Calculated properties

We ran transition-state theory on rev-vdW-DF2//r²SCAN+rVV10 on the etch step (*Ge)(*GeH)GeF2 + H2O(g) → (*Ge)GeF2(OH) + *GeH2 (H2O breaking the Ge-Ge chain bond; once the site has reacted with 1 HF) on Ge(110), with one H on each top Ge atom (1.36 nm² cell) (remark: r2SCAN+rVV10 missed its lab check on barriers) and found that its decadic logarithm of the barrier-crossing frequency per vacant site in s⁻¹ from the gas at 1 Torr and 25 °C is -16.9, its decadic logarithm of the barrier-crossing frequency per vacant site in s⁻¹ from the gas at 1 Torr and 250 °C is -8.9, its decadic logarithm of the barrier-crossing frequency per vacant site in s⁻¹ from the gas at 1 Torr and 600 °C is -4.5, its log₁₀[k(25 °C)/s⁻¹] for reaction from the adsorbed complex is -10.9 and its log₁₀[k(250 °C)/s⁻¹] for reaction from the adsorbed complex is -1.5.
When the elementary step (CH3)3CNH2* → CH3C(CH2)(CH3)NH2* + H* on F-covered Rh(111) with 9.9 preadsorbed F atoms per nm² (surface cell area 1.01 nm²) is calculated with optB88-vdW//rev-vdW-DF2 (remark: the same calculation in rev-vdW-DF2 missed its lab check on clean surfaces' barriers; any barrier to entering the layer is left out), the apparent activation energy relative to the gas-phase reactant is -1.82 eV.
We ran DFT-r2SCAN on Be on Al's site next to Si on Al's site in zinc-blende AlAs [F-43m] (charge 0, Cs symmetry, local vibrational mode: the highest of 3) and found that its fractional contribution of the defect's beryllium atom to the kinetic energy of the mode is 0.90, its kinetic energy distribution (KED) fraction for the more strongly contributing of 2 As atoms located 2.30 Å from the defect Be is 0.02, its mode kinetic energy fraction on As at 2.30 Å from the defect Be atom (lower value of 2 such neighbors) is 0.02 and its angle between ⟨110⟩ and the displacement of the defect Be atom is 0 °.
When an O atom (bonded to 3 In and 1 Zn; 2.56 Å from the defect) at an O vacancy holding one H (charge -1; as H on metal; the missing O was bonded to 3 In; nearest metals In at 1.9 Å, In at 2.0 Å, In at 3.4 Å, In at 3.5 Å and Zn at 3.5 Å) in amorphous oxide of In and Zn in the atomic ratio 5:1 is calculated with LAK on r²SCAN geometries (remark: such values missed their lab check; a learned potential made the glass; it may ionize in a larger cell; metals trap two of the electrons, and in HSE06 such forms are almost never as stable as charge +1), the C_Q(¹⁷O) is -1.36 MHz.